First-principles data

[PBEsol] ScFeSi (space group #139): ΔHf = -0.72 eV/atom
[HSE03] ScMnGe(001) surface (space group #129), 13.4 Å film: near-Fermi-level density of states (DOS, window half-width ≈ 0.2 eV) = 0.360 states/eV per atom, spin polarization P close to the Fermi level = -61.61 %, largest single-site spin moment (m_max) = 3.771 μ_B
[r2SCAN] HfNi2Si2 (space group #139), bismuth replacing nickel, 10% Bi: near-Fermi-level density of states (DOS, window half-width ≈ 0.4 eV) = 0.391 states/eV per atom
[PBEsol] MgGeN2 (space group #122): incompressibility = 155 GPa
[HSE06] Ca2Pd2Bi(010) surface (space group #15), 5.6 Å film (remark: doubtful): near-Fermi-level density of states (DOS, window half-width ≈ 0.2 eV) = 0.282 states/eV per atom
[HSE06] VIr8Ni2(100) surface (space group #12), 6.5 Å film: work function Φ = 4.73 eV
[r2SCAN] La5Ag2Sn (space group I4/mcm), neutral La vacancy (14-fold site), 32-atom cell: mean outward relaxation of the nearest neighbours around the defect = -0.060 Å, maximum host-atom displacement Δr_max = 0.210 Å
[r2SCAN] Zr3CN2 (space group #187), chlorine replacing carbon, 1 in 6: near-Fermi-level density of states (DOS, window half-width ≈ 0.4 eV) = 0.255 states/eV per atom
[SG4] Hf3RuCu2 (space group #123): near-Fermi-level density of states (DOS, window half-width ≈ 0.4 eV) = 0.830 states/eV per atom
[SevenNet-0 (machine-learned potential)] ordered Ta0.6Nb0.4C(010) surface (space group #71), 8.9 Å film: γ_surf = 1.62 J m⁻²
[PBEsol] Ta8Al (space group #139), neutral tantalum-site vacancy (next to 1 Al and 13 Ta), 27-atom cell: near-Fermi-level density of states (DOS, window half-width ≈ 0.4 eV) = 0.980 states/eV per atom
[PBEsol] Zr5RuFe4(110) surface (space group #123), 8.9 Å film: magnetic moment = 0.21 μB per atom
[rVV10] Sc2SnO2 (space group #139): ΔHf = -2.59 eV/atom
[MN15-L] PtNiCu2 (space group I-4m2), Co substituting for Cu (site 1 of 2), 25% Co (remark: doubtful: the average over energy may be far from the value at the Fermi level itself, and can even change the other way): near-Fermi-level density of states (DOS, window half-width ≈ 0.4 eV) = 0.895 states/eV per atom
[PBEsol] SnGe4Si (space group #1), neutral tin-site vacancy (next to 4 Ge), 24-atom cell, from the pure elements: defect formation enthalpy ΔHf = 2.24 eV
[PBEsol] Y3Ru2Ge4 (space group C2/m), (010) surface, 4.3 Å film: work function Φ = 4.01 eV
[MGGAC] BaLaTi2O5 (space group #123): near-Fermi-level density of states (DOS, window half-width ≈ 0.4 eV) = 0.343 states/eV per atom
[r2SCAN+SOC] Nb5Ge (space group Cmmm), neutral Nb vacancy (site 2 of 3), 24-atom cell, Ge-rich (remark: doubtful: it includes the strain energy of another functional's geometry): defect formation enthalpy ΔHf = 2.79 eV
[LAK] Al2AsSb (space group I-42d), Pb substituting for Al, 1 in 20 (remark: doubtful: it includes the strain energy of another functional's geometry): energy of substitution = 1.69 eV
[r2SCAN+SOC] Ca5Au4Ge (space group P4/mmm): theoretical energy band gap = 0.00 eV
[PET-MAD-S 1.6 (machine-learned potential)] HfAg3S4 (space group #215), neutral hafnium-site vacancy, 32-atom cell, from the pure elements: defect formation enthalpy ΔHf = 8.11 eV
[SCAN] Mn3Al3SiGe2 (space group #42) (remark: doubtful: it includes the strain energy of another functional's geometry): E_mix (ref. MnAlSi and MnAlGe, both I4mm) = 7.018 meV atom⁻¹
[PBEsol] Ag3Ge (space group #194): ΔHf = 0.06 eV/atom
[PBEsol] C38-type MnAlGe(100) surface, 7.7 Å film: average nearest-neighbour interatomic distance = 2.477 Å, film thickness (nucleus to nucleus) = 6.083 Å, min. internuclear distance = 2.439 Å
[r2SCAN] delafossite CuInO2 (space group #166), phosphorus replacing oxygen, 1 in 14: energy of substitution = 4.82 eV
[HSE06] Sr6SnGeO2 (space group Imm2): direction-averaged hole mass mh (harmonic mean) = 0.108 m0, E_mix (ref. Sr3GeO and Sr3SnO, both Imma) = 4.463 meV atom⁻¹
[LDA] CoPt3Ni2(100) surface (space group #12), 19.4 Å film: magnetic moment = 0.69 μB per atom
[r2SCAN+SOC] rhombohedral SmOF(0001) surface, 6.4 Å film: near-Fermi-level density of states (DOS, window half-width ≈ 0.2 eV) = 1.747 states/eV per atom, largest single-site spin moment (m_max) = 4.861 μ_B, largest orbital moment magnitude on any atom = 0.696 μ_B
[EAM (force field)] Pd3Ag4 (space group Immm), (100) surface, 4.2 Å film: γ_surf = 1.39 J m⁻²
[r2SCAN] BaAu2SnS4(010) surface (space group #23), 7.7 Å film: γ_surf = 0.14 J m⁻²
[r2SCAN] ordered Ba2NBr0.5I0.5 (space group #12) (remark: doubtful): direction-averaged hole mass mh (harmonic mean) = 1.608 m0
[r2SCAN] Fe4Co3Ni3 (space group #6), neutral nickel-site vacancy (next to 4 Co, 6 Fe and 2 Ni), 40-atom cell (remark: doubtful: the cells may differ in a second way, such as a distortion that only some of them made, so their differences needn't come from the stated change): near-Fermi-level density of states (DOS, window half-width ≈ 0.4 eV) = 0.756 states/eV per atom, spin polarization P close to the Fermi level = -66.13 %, cell spin magnetic moment = 74.27 μ_B, largest single-site spin moment (m_max) = 2.947 μ_B